Computed values

1. 4H-SiC, titanium-on-silicon substitution next to a magnesium-on-silicon substitution, kk configuration on Si sites, total magnetic moment 1 μ_B for q = -1 and 0 μ_B for q = -2: DD-r2SCAN + one-dimensional multiphonon theory with HSE06 coupling (remark: from an extrapolated curve; other routes probably dominate; such values missed their lab check badly, and real capture can be far faster) direct multiphonon capture cross-section at 300 K (hole capture at charge -2) 1.2e-16 cm²
2. α-Al2O3, cobalt-on-aluminum substitution, spin-polarized, total moment 3 μB at charge state -1 and 2 μB at charge state -2: r2SCAN + one-dimensional multiphonon theory with HSE06 coupling (remark: such values missed their lab check badly, and real capture can be far faster) direct multiphonon capture cross-section at 300 K (electron capture at charge -1) 7.7e-18 cm²
3. wurtzite GaN in P63mc, As on N's site next to a vacancy of N, net spin 0 μB at charge +3 and 1 μB at charge +2, in a metastable form at charge +2: HSE06 + one-dimensional multiphonon theory (remark: one charge is never the lowest (negative U); from an extrapolated curve; other routes probably dominate; such values missed their lab check badly, and real capture can be far faster) direct multiphonon capture cross-section at 300 K (electron capture at charge +3) 1.1e-21 cm², direct multiphonon capture cross-section at 150 K (electron capture at charge +3) 2.1e-23 cm², direct multiphonon capture cross-section at 450 K (electron capture at charge +3) 3.2e-20 cm², direct multiphonon capture coefficient at 300 K (electron capture at charge +3) 2.9e-14 cm³/s, activation energy of the capture cross-section near 300 K (electron capture at charge +3) 0.19 eV
4. hexagonal La2O3 in P-3m1, antimony-on-lanthanum substitution, spin magnetic moments of 0 and 1 μB in charge states +2 and +1, respectively, metastable in charge state +2: r2SCAN + one-dimensional multiphonon theory with HSE06 coupling (remark: one charge is never the lowest (negative U); the host also self-traps holes; depends on where the coupling is taken; such values missed their lab check badly, and real capture can be far faster) direct multiphonon capture cross-section at 300 K (hole capture at charge +1) 9.8e-16 cm²
5. Si, nitrogen at a substitutional site next to boron at a substitutional site, spin-polarized, total moment 0 μB at charge state 0 and 1 μB at charge state -1: HSE06 + one-dimensional multiphonon theory (remark: such values missed their lab check badly, and real capture can be far faster) direct multiphonon capture cross-section at 300 K (electron capture at charge 0) 1.4e-14 cm², direct multiphonon capture cross-section at 150 K (electron capture at charge 0) 1.5e-14 cm², direct multiphonon capture cross-section at 450 K (electron capture at charge 0) 1.4e-14 cm², direct multiphonon capture coefficient at 300 K (electron capture at charge 0) 2.9e-07 cm³/s, activation energy of the capture cross-section near 300 K (electron capture at charge 0) 0.00 eV
6. GaP, silver-on-gallium substitution, spin-polarized, total moment 2 μB at charge state 0 and 1 μB at charge state -1: HISS + one-dimensional multiphonon theory with HSE06 coupling (remark: the spin is unsure; from an extrapolated curve; other routes probably dominate; such values missed their lab check badly, and real capture can be far faster) direct multiphonon capture cross-section at 300 K (hole capture at charge -1) 8.1e-17 cm²
7. beta-Ga2O3 in C2/m, oxygen vacancy defect next to a hafnium-on-gallium substitution, on an Ga site with 6 O neighbours (mean 2.00 Å) and an O site with 4 Ga neighbours (mean 2.01 Å), total moment 1 μB at q = +2 and 0 μB at q = +1, metastable geometry at q = +2 and +1: r2SCAN + one-dimensional multiphonon theory with HSE06 coupling (remark: one charge is never the lowest (negative U); the pair isn't bound at some charges; the host also self-traps holes; the repulsion is overstated; such values missed their lab check badly, and real capture can be far faster) direct multiphonon capture cross-section at 300 K (hole capture at charge +1) 4.1e-21 cm²
8. ZnGaInO4 in P2/m, zinc vacancy defect next to a tin-on-gallium substitution, no cation disorder, net spin moment per supercell 1 μB in charge state 0 and 0 μB in charge state -1: DD-r2SCAN + one-dimensional multiphonon theory with HSE06 coupling (remark: one charge is never the lowest (negative U); from an extrapolated curve; near or past the s-wave limit, so it only shows fast capture; such values missed their lab check badly, and real capture can be far faster) direct multiphonon capture cross-section at 300 K (hole capture at charge -1) 1e-13 cm²
9. GaAs, palladium-on-gallium substitution, spin-polarized, total moment 2 μB at charge state +1 and 3 μB at charge state 0: HISS + one-dimensional multiphonon theory with HSE06 coupling (remark: the spin is unsure; such values missed their lab check badly, and real capture can be far faster) direct multiphonon capture cross-section at 300 K (hole capture at charge 0) 3.2e-14 cm²
10. ZnO, oxygen vacancy defect next to a silicon-on-zinc substitution, spin-polarized, total moment 1 μB at charge state +3 and 0 μB at charge state +2: r2SCAN + one-dimensional multiphonon theory with HSE06 coupling (remark: one charge is never the lowest (negative U); the pair isn't bound at some charges; from an extrapolated curve; near or past the s-wave limit, so it only shows fast capture; such values missed their lab check badly, and real capture can be far faster) direct multiphonon capture cross-section at 300 K (electron capture at charge +3) 1.1e-11 cm²
11. rutile SnO2 in P4_2/mnm, sulfur-on-oxygen substitution, spin-polarized, total moment 1 μB at charge state +5 and 0 μB at charge state +4: r2SCAN + one-dimensional multiphonon theory with HSE06 coupling (remark: one charge is never the lowest (negative U); the same atoms are lower as another defect; it has rearranged away from the named sites; an unsure charge correction; one charge would lose its carrier to a band; from an extrapolated curve; such values missed their lab check badly, and real capture can be far faster) direct multiphonon capture cross-section at 300 K (electron capture at charge +5) 1.7e-14 cm²
12. beta-Si3N4 in P6_3/m, carbon-on-silicon substitution next to an aluminum-on-silicon substitution, spin-polarized, total moment 2 μB at charge state +1 and 1 μB at charge state 0: HISS + one-dimensional multiphonon theory with HSE06 coupling (remark: the same atoms are lower as another defect; a lower electronic state was found; a real capture probably passes through an excited state; such values missed their lab check badly, and real capture can be far faster) direct multiphonon capture cross-section at 300 K (hole capture at charge 0) 3.9e-16 cm²
13. antiferrodistortive TiSrO3, manganese-on-titanium substitution, spin-polarized, total moment 4 μB at charge state -1 and 5 μB at charge state -2: DD-r2SCAN + one-dimensional multiphonon theory with HSE06 coupling (remark: depends on the cell's size; may include a distortion of the host itself; from an extrapolated curve; other routes probably dominate; such values missed their lab check badly, and real capture can be far faster) direct multiphonon capture cross-section at 300 K (hole capture at charge -2) 3.7e-21 cm²
14. ordered Hf0.5Zr0.5O2 in Pc, germanium-on-hafnium substitution, spin-polarized, total moment 1 μB at charge state -1 and 0 μB at charge state -2: HISS + one-dimensional multiphonon theory with HSE06 coupling (remark: one charge is never the lowest (negative U); such values missed their lab check badly, and real capture can be far faster) direct multiphonon capture cross-section at 300 K (electron capture at charge -1) 6.5e-19 cm²
15. alpha-quartz SiO2 in P3221, P on Si's site next to a vacancy of Si, net spin 1 μB at charge -2 and 0 μB at charge -3, in a metastable form at charge -3: HSE06 + one-dimensional multiphonon theory (remark: one charge is never the lowest (negative U); an unsure charge correction; one vibration describes it poorly; the repulsion is overstated; such values missed their lab check badly, and real capture can be far faster) direct multiphonon capture cross-section at 300 K (electron capture at charge -2) 1e-22 cm², direct multiphonon capture cross-section at 450 K (electron capture at charge -2) 1.3e-21 cm², direct multiphonon capture coefficient at 300 K (electron capture at charge -2) 1.7e-15 cm³/s, activation energy of the capture cross-section near 300 K (electron capture at charge -2) 0.18 eV
16. zinc-blende ZnSe in F-43m, Se on Zn's site, net spin 0 μB at charge 0 and 1 μB at charge -1: DD-r2SCAN + one-dimensional multiphonon theory with HSE06 coupling (remark: a lower electronic state was found; one vibration describes it poorly; such values missed their lab check badly, and real capture can be far faster) direct multiphonon capture cross-section at 300 K (electron capture at charge 0) 4.5e-15 cm²